{"compound": "V_Si near the interface of SiO₂ on the polar faces of 4H-SiC, model 3", "system": "3.2 Å into the 4H-SiC from interface 1, the Si face, (0001), of 4H-SiC against SiO2, at a site bonded to 4 C", "method": "r²SCAN", "remark": "one site in one model; the defect moves or rebonds away from this site; a broken-symmetry spin state; the same calculation in HSE06 missed its lab check", "effective correlation energy U_eff at charge state +1 [eV]": 0.66, "effective correlation energy U_eff at charge state 0 [eV]": -0.50, "effective correlation energy U_eff at charge state -1 [eV]": 0.66}
{"compound": "V_Ga close to the coherent Al₀.₂₅Ga₀.₇₅N/GaN(0001) heterointerface, Al₀.₂₅Ga₀.₇₅N strained to GaN", "system": "3.6 Å into the GaN from interface 1, the Ga face, (0001), of GaN against Al0.25Ga0.75N, at a site bonded to 4 N", "method": "HISS", "remark": "one site in one model; the defect moves or rebonds away from this site; a broken-symmetry spin state; the same calculation in HSE06 missed its lab check", "effective correlation energy U_eff at charge state +2 [eV]": -1.25, "effective correlation energy U_eff at charge state +1 [eV]": 1.00}